Calculated properties

Within DFT (r2SCAN), Mg2Pd5Zn [Pbam] is found to have a (ρλ)_max (worst transport axis) of 22.9 ×10⁻¹⁶ Ω m².
Within DFT (r2SCAN), Pd4As3Se5 [R3, no. 146] is found to have a (ρλ)_max (worst transport axis) of 29.5 ×10⁻¹⁶ Ω m².
Within DFT (r2SCAN), Th2OsZn [P21/m, no. 11] is found to have a (ρλ)_max (worst transport axis) of 18.9 ×10⁻¹⁶ Ω m².
Cu2NiSiS4 [Fmm2, no. 42] was studied in DFT (r2SCAN), where its (ρλ)_max (worst transport axis) equals 212 ×10⁻¹⁶ Ω m².
Ni2Pt3 [P-1, no. 2] was studied in DFT (r2SCAN), where its (ρλ)_max (worst transport axis) equals 12.5 ×10⁻¹⁶ Ω m² and its spin polarisation of the current equals 24 %.
Hf2Zr4C3P3 [C2/c, no. 15] was studied in DFT (r2SCAN), where its (ρλ)_max (worst transport axis) equals 82.7 ×10⁻¹⁶ Ω m².
Within DFT (r2SCAN), Ni8Sn [I4/mmm, no. 139] is found to have a (ρλ)_max (worst transport axis) of 8.36 ×10⁻¹⁶ Ω m² and a spin polarisation of the current of 47 %.
Within DFT (r2SCAN), AuZr4N3 [P63/mmc, no. 194] is found to have a (ρλ)_max (worst transport axis) of 32.3 ×10⁻¹⁶ Ω m².